Zr₆Sn₂O (P4/mnc), neutral tin antisite on the zirconium site (Sn_Zr) (14-fold site), vs. pure elements, 36 atoms/cell / rev-vdW-DF2 (remark: doubtful: it includes the strain energy of another functional's geometry) / formation energy 1.15 eV
Cs₂RbFeF₆(110) surface (Fm3̄m), 6.5 Å thin film / DFT-PBEsol / net spin moment 0.50 Bohr magnetons per atom
InAl2NP2 (Imm2), (100) surface, 7.5 Å film / DFT-HSE06 / surface energy per unit area 0.95 J/m²
Sr₂LaFe₃O₉ (P3̄m1), neutral vacant iron site (Vac_Fe) (site 2 of 2), supercell of 45 atoms / DFT-HSE06 / cell spin magnetic moment 31 μB / maximum atom-resolved spin moment 3.630 μB
Ca₆S₂OCl₆ (P3̄1m) / rVV10 / bulk elastic modulus 29 GPa
AgSnBi (F4̄3m), neutral tin antisite on the silver site (Sn_Ag), vs. pure elements, 24 atoms/cell / DFT-PBEsol / formation energy 0.32 eV
CoNiCu₄ (R3̄m) / SevenNet-l3i5 (machine-learned potential) / C11 124.0 GPa / C12 110.4 GPa / C13 113.0 GPa / C33 122.7 GPa / C44 -2.50 GPa
Na2FeSe2 (Ibam), neutral Fe interstitial, 30-atom cell / TASK (remark: not the ground state) / cell spin magnetic moment 26 μB / maximum atom-resolved spin moment 3.485 μB